PBEsol gives the (11-20) surface of CdHgSe2 [P3m1] (4.3 Å film) a mean distance to the nearest neighbour of 2.555 Å, a distance between the film's outermost nuclei of 2.606 Å and a shortest distance between two atoms of 2.551 Å.